Simulation summary

When the H + Mn system (two neutral atoms in free space) (lowest electronic state found, unrestricted calculation) is calculated with scalar-relativistic MP2 (remark: less sure, as one determinant describes the pair poorly; unlike r2SCAN's), the net number of unpaired spins (1.3 Å apart) is 6.
When the reaction Hf(NMe2)4 → HfC8H24N4(H)* (in which the surface's O-H bond parts, with what it took from the surface in brackets; Hf(NMe2)4 = tetrakis(dimethylamido)hafnium) on a-Si2N2O with NH2, OH and NH surface densities of 1.7, 3.4 and 3.4 nm⁻² (simulation cell cross-section 1.18 nm²) is calculated with optB88-vdW//r2SCAN+rVV10 (remark: not checked against measurements; its edge-sharing tetrahedra may be unusually reactive; one patch of a glass that a learned potential made; the slab has a lower form), the reaction energy (from the separated reactants to the adsorbed products) is -1.68 eV.